wurtzite aluminium nitride (space group P6_3mc, hexagonal), O_N–O_N, in its lowest form at each charge by DD-r²SCAN (remark: not checked against measurements) → trace of the relaxation volume tensor for q = -2, E_F at the VBM 10.1 Å3, V_rel (q = -2, E_F = CBM) -3.9 Å3, biaxial strain coefficient of the formation energy ((001) plane, tensile strain positive) in charge state -2, Fermi energy at the valence-band maximum -441 meV/%, strain derivative of the defect formation energy under uniaxial tension along [100], charge state -2, Fermi level at the VBM -157 meV/%
diamond cubic elemental silicon (space group Fd-3m, cubic), Cr_i, in its lowest form at each charge by DFT (r2SCAN) → trace of the relaxation volume tensor for q = +1, E_F at the VBM 7.7 Å3, V_rel (q = +1, E_F = CBM) 4.8 Å3, biaxial strain coefficient of the formation energy ((001) plane, tensile strain positive) in charge state +1, Fermi energy at the valence-band maximum -59 meV/%, strain derivative of the defect formation energy under uniaxial tension along [110], charge state +1, Fermi level at the VBM -28 meV/%
monoclinic gallia, N_O–H_i, in its lowest form at each charge by DFT (r2SCAN) (remark: the pair may not be bound; not checked against measurements) → trace of the relaxation volume tensor for q = +3, E_F at the VBM 7.1 Å3, V_rel (q = +3, E_F = CBM) 28.8 Å3
4H-SiC (space group P63mc), B on C's site next to O on C's site, in its lowest form at each charge by DFT (r2SCAN) (remark: not checked against measurements) → relaxation volume in charge state 0 6.4 Å3, dE_f/dε for biaxial strain in the (001) plane, tension positive, q = 0 -228 meV/%, dE_f/dε for uniaxial stress ∥ [100] (ε > 0 in tension, q = 0, min. over orientations) -132 meV/%, highest slope of formation energy vs. tensile strain among defect orientations, uniaxial stress along [100], charge 0 -10 meV/%
monoclinic HfO2 (space group P21/c), interstitial Ir, in its lowest form at each charge by DD-r²SCAN (remark: not checked against measurements) → trace of the relaxation volume tensor for q = -1, E_F at the VBM 11.4 Å3, V_rel (q = -1, E_F = CBM) 10.2 Å3, biaxial strain coefficient of the formation energy ((001) plane, tensile strain positive) in charge state -1, Fermi energy at the valence-band maximum -234 meV/%, strain derivative of the defect formation energy under uniaxial tension along [100], charge state -1, Fermi level at the VBM -82 meV/%
sapphire (aluminium oxide), Mg_Al–V_O, in its lowest form at each charge by DD-r²SCAN (remark: not checked against measurements) → trace of the relaxation volume tensor for q = -1, E_F at the VBM 2.9 Å3, V_rel (q = -1, E_F = CBM) -5.1 Å3, biaxial strain coefficient of the formation energy ((001) plane, tensile strain positive) in charge state -1, Fermi energy at the valence-band maximum -171 meV/%, lowest slope of formation energy vs. tensile strain among defect orientations, uniaxial stress along [100], charge -1, Fermi level at the valence band maximum -70 meV/%, upper limit over orientations of the formation energy vs. tensile strain slope, uniaxial stress along [100], charge -1, Fermi energy at the valence band edge -54 meV/%
α-quartz silicon(IV) oxide (space group P3_221, trigonal), P_Si–O_i, in its lowest form at each charge by hybrid DFT (HSE06) (remark: not checked against measurements) → trace of the relaxation volume tensor for q = +1, E_F at the VBM 4.3 Å3, V_rel (q = +1, E_F = CBM) 21.1 Å3, biaxial strain coefficient of the formation energy ((001) plane, tensile strain positive) in charge state +1, Fermi energy at the valence-band maximum 16 meV/%, lowest slope of formation energy vs. tensile strain among defect orientations, uniaxial stress along [100], charge +1, Fermi level at the valence band maximum 4 meV/%, upper limit over orientations of the formation energy vs. tensile strain slope, uniaxial stress along [100], charge +1, Fermi energy at the valence band edge 13 meV/%
InGaZnO4 (indium gallium zinc oxide) (space group P2/m, monoclinic), Cr_Ga, with its cations ordered, in its lowest form at each charge by hybrid DFT (HSE06) (remark: not checked against measurements) → relaxation volume in charge state 0 0.7 Å3
ordered Hf0.5Zr0.5O2 (space group Pc, monoclinic), Ta_Hf, an ordered alloy, in its lowest form at each charge by DD-r²SCAN (remark: not checked against measurements) → relaxation volume in charge state 0 -1.4 Å3
fluorite-type CoSi2 (space group Fm-3m), Ta on Co's site next to a vacancy of Co, in the lowest form on its migration path by DFT (PBEsol) (remark: not checked against measurements) → relaxation volume 8.7 Å3
rock-salt magnesium monoxide, F_O–H_i, in its lowest form at each charge by DD-r²SCAN (remark: not checked against measurements) → relaxation volume in charge state 0 10.8 Å3, dE_f/dε for biaxial strain in the (001) plane, tension positive, q = 0 -171 meV/%, dE_f/dε for uniaxial stress ∥ [110] (ε > 0 in tension, q = 0, min. over orientations) -118 meV/%, highest slope of formation energy vs. tensile strain among defect orientations, uniaxial stress along [110], charge 0 -42 meV/%
rhombohedral LaAlO3 (space group R-3c), vacancy of La next to a vacancy of O, in its lowest form at each charge by DFT (r2SCAN) (remark: rough, as the host's stress is far from linear; depends on the cell's size; not checked against measurements) → trace of the relaxation volume tensor for q = +1, E_F at the VBM 2.1 Å3, V_rel (q = +1, E_F = CBM) 1.2 Å3, biaxial strain coefficient of the formation energy ((001) plane, tensile strain positive) in charge state +1, Fermi energy at the valence-band maximum 73 meV/%, lowest slope of formation energy vs. tensile strain among defect orientations, uniaxial stress along [100], charge +1, Fermi level at the valence band maximum -18 meV/%, upper limit over orientations of the formation energy vs. tensile strain slope, uniaxial stress along [100], charge +1, Fermi energy at the valence band edge 45 meV/%
baddeleyite (zirconium oxide), Al_Zr–V_O, in its lowest form at each charge by DD-r²SCAN (remark: not checked against measurements) → trace of the relaxation volume tensor for q = +1, E_F at the VBM -3.5 Å3, V_rel (q = +1, E_F = CBM) -3.2 Å3, biaxial strain coefficient of the formation energy ((001) plane, tensile strain positive) in charge state +1, Fermi energy at the valence-band maximum 176 meV/%, strain derivative of the defect formation energy under uniaxial tension along [100], charge state +1, Fermi level at the VBM 36 meV/%
CuAl2 (copper dialuminide) (space group I4/mcm, tetragonal), O_i migration, at the highest saddle for diffusion along [001], O next to 3 Al by DFT (r2SCAN) (remark: rough, from a coarse k-mesh) → relaxation volume 10.4 Å3
alpha-gallium mononitride, Au_Ga, in its lowest form at each charge by hybrid DFT (HSE06) (remark: not checked against measurements) → relaxation volume in charge state 0 7.7 Å3, dE_f/dε for biaxial strain in the (001) plane, tension positive, q = 0 -177 meV/%, dE_f/dε for uniaxial stress ∥ [100] (ε > 0 in tension, q = 0, min. over orientations) -111 meV/%, highest slope of formation energy vs. tensile strain among defect orientations, uniaxial stress along [100], charge 0 -35 meV/%
Si2N2O (disilicon dinitride oxide) (space group Cmc2_1, orthorhombic), B_Si–H_i, in its lowest form at each charge by DD-r²SCAN (remark: not checked against measurements) → relaxation volume in charge state 0 -2.9 Å3, dE_f/dε for biaxial strain in the (001) plane, tension positive, q = 0 -38 meV/%, strain derivative of the defect formation energy under uniaxial tension along [100], charge state 0 -76 meV/%